Task: estimate the r2SCAN+D3(BJ) result for Zr$_{2}$TeSe (Imma).
Answer: heat of formation -1.2 eV per atom

Q: What does RPA@r2SCAN give for ZrGe$_{2}$O$_{6}$ (P$\bar{3}$1m)?
A: The heat of formation is -2.5 eV per atom.

Task: estimate the DFT-LDA result for Ca$_{2}$CdTeO$_{6}$ (R3) (remark: doubtful: it includes the strain energy of another functional's geometry).
Answer: heat of formation -2.3 eV per atom

Q: What does WC give for BaPbO$_{3}$ (C2/m) (remark: doubtful: it includes the strain energy of another functional's geometry)?
A: The heat of formation is -1.7 eV per atom.

Task: estimate the DFT (r2SCAN) result for LuIn$_{4}$GaN$_{6}$ (C2/m).
Answer: heat of formation -0.3 eV per atom

Q: What does DFT (r2SCAN) give for PtAu$_{2}$Zn (P4mm)?
A: The heat of formation is -0.2 eV per atom.

Task: estimate the hybrid DFT (HSE06) result for WRu$_{3}$ (I4/mmm).
Answer: heat of formation 0.0 eV per atom

Q: What does PET-OMAD-S (machine-learned potential) give for V6RhSi (Pm-3)?
A: The heat of formation is -0.4 eV per atom.

When InF3 (R-3c) is measured, the formation enthalpy is -1189 kJ/mol.
Q: What does DFT (PBEsol) give for InF$_{3}$ (R$\bar{3}$c)?
A: The heat of formation is -2.5 eV per atom.

Task: estimate the MS2 result for Au$_{3}$TaSe$_{2}$Te$_{2}$ (Cmm2) (remark: doubtful: it includes the strain energy of another functional's geometry).
Answer: heat of formation -0.2 eV per atom

Q: What does DFT (r2SCAN) give for CsNaPdH$_{2}$ (R3m)?
A: The heat of formation is -0.2 eV per atom.

Q: What does DFT (r2SCAN) give for PbCdSnS$_{3}$ (P3m1) (remark: doubtful: it includes the strain energy of another functional's geometry)?
A: The heat of formation is -0.6 eV per atom.

Task: estimate the r2SCAN+rVV10 result for Cu$_{2}$Co$_{2}$PtNi (P4/mmm) (remark: doubtful: it includes the strain energy of another functional's geometry).
Answer: heat of formation 0.1 eV per atom

Task: estimate the DFT-LDA result for CsRbCaF$_{4}$ (I4mm).
Answer: heat of formation -3.4 eV per atom

Task: estimate the SOGGA11 result for InB$_{3}$P$_{2}$Sb$_{2}$ (C2).
Answer: heat of formation 0.2 eV per atom

Q: What does vdW-DF2 give for BaCdCu (P$\bar{6}$m2)?
A: The heat of formation is -0.4 eV per atom.